DFT results

At the PBEsol level, a (100)-oriented film of IrNi4 (about 8 Å thick ({310} on the underlying cubic axes), with Fe for the outermost Ni) shows an E_vac − EF of 4.59 eV.
According to PBEsol, the (100) facet of Ru2Rh3Pt4 (#12) (5.5 Å film) has an E_vac − EF of 5.05 eV.
At the PBEsol level, the (10-10) facet of Hf6CuAs2 (#189) (19.0 Å film) shows an E_vac − EF of 3.89 eV.
According to PBEsol, the (11-20) facet of V2CoNiSi2 (#166) (3.8 Å film) has an E_vac − EF of 4.54 eV.